[r²SCAN+SOC] Pt4GaSi (P4/mmm), neutral Si-on-Pt antisite, 24-atom cell: DOS near EF (about ±0.4 eV) = 0.323 states/eV per atom
[HSEsol] Sr5Bi3 (P63/mcm), Y substituting for Sr (3-fold site), 1 in 20: DOS near EF (about ±0.4 eV) = 0.235 states/eV per atom
[GGA-PBEsol] trigonal MoHfN (P3m1), neutral hafnium vacancy, 27-atom cell: DOS near EF (about ±0.4 eV) = 0.483 states/eV per atom
[MS-B86bl] L12 AuCu3 (Pm-3m), Ga substituting for Cu, 1 in 24 (remark: doubtful): DOS near EF (about ±0.4 eV) = 0.301 states/eV per atom
[GGA-PBEsol] triclinic Pt10SeS7 (P1): DOS near EF (about ±0.4 eV) = 0.309 states/eV per atom, alloy formation enthalpy from the P21/c parent compounds Pt5Se4 and Pt5S4 = 3.415 meV per atom
[GGA-PBEsol] monoclinic Ga6Ni6Hf (C2/m), zinc-on-gallium substitution (site 3 of 3), 1 in 12: DOS near EF (about ±0.4 eV) = 0.585 states/eV per atom
[HSE06] hexagonal In2Pt3 (P63/mmc), bismuth-on-indium substitution (site 3 of 3), 1 in 16: DOS near EF (about ±0.4 eV) = 0.189 states/eV per atom
[N12] hexagonal Zn6Pt4La (P-6m2), neutral platinum vacancy (10-fold site), 33-atom cell: DOS near EF (about ±0.4 eV) = 0.391 states/eV per atom
[GGA-PBEsol] Ti2NbGe2 (P4/mbm), neutral Nb-on-Ti antisite, 40-atom cell: DOS near EF (about ±0.4 eV) = 0.506 states/eV per atom
[LDA] monoclinic TaTiHf2S2Te5Se (Pm): DOS near EF (about ±0.4 eV) = 0.457 states/eV per atom
[r²SCAN-L] monoclinic Cu4Au8Ba (C2/m) (remark: doubtful): DOS near EF (about ±0.4 eV) = 0.255 states/eV per atom
[GGA-PBEsol] trigonal AlNi (P3m1), iron-on-nickel substitution (site 2 of 3), 16.7% Fe: DOS near EF (about ±0.4 eV) = 0.649 states/eV per atom, spin polarization around the Fermi energy = -14.91 %, total spin magnetic moment of the cell = 2.579 μB, maximum local spin moment = 2.269 μB
[r²SCAN] tetragonal SnCuPd2 (P4/mmm), indium-on-tin substitution, 1 in 8: DOS near EF (about ±0.4 eV) = 0.425 states/eV per atom
[GGA-PBEsol] tetragonal NiPd9Ta2 (P4/mmm), neutral antisite tantalum on the nickel sublattice, 48-atom cell: DOS near EF (about ±0.4 eV) = 0.718 states/eV per atom, spin polarization around the Fermi energy = -25.46 %, total spin magnetic moment of the cell = 1.764 μB, maximum local spin moment = 0.547 μB
[HSE06] Sc2Cu2Bi (P4/mbm), neutral Sc-on-Bi antisite, 30-atom cell: DOS near EF (about ±0.4 eV) = 0.403 states/eV per atom
[GGA-PBEsol] hexagonal Pb3La5Sb (P63/mcm), tin-on-lead substitution, 8.33% Sn: DOS near EF (about ±0.4 eV) = 0.994 states/eV per atom
[BEEF-vdW] orthorhombic In3ZnPd4Ba2 (C222), neutral antisite palladium on the indium sublattice (4-fold site), 30-atom cell: DOS near EF (about ±0.4 eV) = 0.477 states/eV per atom
[GGA-PBEsol] monoclinic Pb3BiRu2 (C2/m): DOS near EF (about ±0.4 eV) = 0.600 states/eV per atom, modulus of rigidity (Hill average) = 32.07 GPa, VRH-averaged elastic modulus E = 77.27 GPa, frequency of the highest optical mode at Γ in the computed cell = 209.1 cm-1, νH = 0.204, longitudinal wave velocity of the polycrystalline aggregate = 2.714 km/s
[r²SCAN] hexagonal InNb4SiC2 (P-6m2), neutral indium vacancy, 32-atom cell: DOS near EF (about ±0.4 eV) = 0.467 states/eV per atom
[HSE06] tetragonal CuPt5Mg2 (I4/mmm): DOS near EF (about ±0.4 eV) = 0.398 states/eV per atom
[SOGGA11] full-Heusler Co2MnSi, hafnium-on-cobalt substitution, 1 in 16: DOS near EF (about ±0.4 eV) = 0.591 states/eV per atom, spin polarization around the Fermi energy = 3.54 %, total spin magnetic moment of the cell = 38.63 μB, maximum local spin moment = 2.944 μB
[HISS] hexagonal NiMg (P63/mmc): DOS near EF (about ±0.4 eV) = 0.411 states/eV per atom
[GGA-PBEsol] L12 MnNi3 (Pm-3m), W substituting for Mn, 1 in 8: DOS near EF (about ±0.4 eV) = 1.006 states/eV per atom, spin polarization around the Fermi energy = 18.43 %, total spin magnetic moment of the cell = 31.17 μB, maximum local spin moment = 3.186 μB
[r²SCAN] Ta3Al (Pm-3n), Nb substituting for Ta, 1 in 24: DOS near EF (about ±0.4 eV) = 1.124 states/eV per atom
[TM] cubic InAgMg3 (Pm-3m), neutral antisite silver on the indium sublattice, 30-atom cell: DOS near EF (about ±0.4 eV) = 0.333 states/eV per atom
[r²SCAN+rVV10] tetragonal Pt5ScGe (P4/mmm): DOS near EF (about ±0.4 eV) = 0.354 states/eV per atom
[rVV10] trigonal PtSn2TaSe8 (P3m1), gallium-on-tin substitution (site 2 of 2), 25% Ga: DOS near EF (about ±0.4 eV) = 0.387 states/eV per atom
[HISS] Ca2Ir4ZnP3 (P-4m2), neutral Ca interstitial, 30-atom cell: DOS near EF (about ±0.4 eV) = 0.219 states/eV per atom
[HISS] ScGe3 (Cmcm), neutral Sc vacancy, 32-atom cell: DOS near EF (about ±0.4 eV) = 0.307 states/eV per atom
[HSE06] LaRu2Ga3 (P6/mmm): DOS near EF (about ±0.4 eV) = 0.584 states/eV per atom
[r²SCAN] rhombohedral PuB2C (R-3m), neutral antisite carbon on the boron sublattice, 24-atom cell: DOS near EF (about ±0.4 eV) = 0.601 states/eV per atom, spin polarization around the Fermi energy = 65.93 %, total spin magnetic moment of the cell = 28.15 μB, maximum local spin moment = 4.346 μB
[optB88-vdW] monoclinic TiZrSe3Te (Pm), arsenic-on-tellurium substitution (next to 2 Ti and 1 Zr), 1 in 4: DOS near EF (about ±0.4 eV) = 0.333 states/eV per atom